First-principles data

Calculations on a surface O atom (bonded to Si, and to Hf of the adsorbate; 0.3 Å below the adsorbate-free surface's top heavy atom) beside the adsorbed product of the step O-HfCl3* + glycol → O-HfCl2(OCH2CH2OH)* + HCl (earlier: HfCl4 binds at O-H and loses Cl as HCl) on α-cristobalite SiO2(101) with 4.9 single silanols per nm² (coverage 0.61 per nm²) with r2SCAN+rVV10 (remark: the product may have lower forms) yield a bond length O-Si of 1.61 Å and a bond length O-Hf (to the adsorbate) of 1.94 Å.